DFT results

Formula & Space group & Case & Functional & Remark & Result \\
\hline
SrMg2Cu2Sn2 & R-3m & - & r2SCAN+rVV10 & doubtful: it includes the strain energy of another functional's geometry & formation energy from the elements -0.34 eV per atom \\
Zr2Ti3N5 & Immm & (010) surface, 8.8 Å film & r2SCAN+SOC & doubtful: it includes the strain energy of another functional's geometry & surface energy γ 1.50 J/m^2 \\
Co4Pd3Pt & Cm & - & PET-OMat-S (machine-learned potential) & - & mean atomic volume 13.4 Å^3/atom \\
LaAuZnAs$_2$ & P3m1 & neutral As-on-Zn antisite ($\mathrm{As_{Zn}}$), 45-atom supercell & DFT-r2SCAN & - & density of states N(E) averaged over approximately E$_F$ ± 0.4 eV 0.161 states/eV per atom \\
AlAs & - & Sn at the Al position ($\mathrm{Sn_{Al}}$), on 1 of 27 sublattice sites & DFT-r2SCAN & - & unit-cell parameter a 5.692 Å; mean distance between the dopant and its 4 nearest neighbours 2.617 Å; atomic volume change ΔΩ/Ω$_0$ 0.710 % \\
BaSrCuAsO & Pm & - & DD-r2SCANH & - & theoretical bandgap 1.45 eV \\
NbSn$_2$PtS$_8$ & P2/m & - & vdW-DF2 & - & mean atomic volume 24.2 Å^3/atom \\
HfVO$_4$ (1 0 0) surface & C2/m & 18.1 Å thick film & r2SCAN+rVV10 & - & magnetization M 0.17 μB/atom \\